Calculated properties

According to transition-state theory on optB88-vdW//r²SCAN+rVV10, the reaction HfCl4 → HfCl3* + Cl* at a full inhibitor layer of butylphosphonic acid (bound by BuPO3H2 + OH* → PC4H10O3* + H2O; 3.3 per nm²), less one molecule per cell, on amorphous HfO2 with 6.7 OH/nm² (1.19 nm² cell, gas at 10 Pa) (remark: not checked against measurements; an unconfirmed saddle; one patch of a glass that a learned potential made; the product can fall back, so it assumes a further step that takes 1 s; with estimated vibrations) has a log10 of the net turnover frequency in s⁻¹ at 150 °C, neglecting competing reactions of -0.5, a log10 of the net turnover frequency in s⁻¹ at 250 °C, neglecting competing reactions of -0.2 and a log10 of the net turnover frequency in s⁻¹ at 350 °C, neglecting competing reactions of -0.1.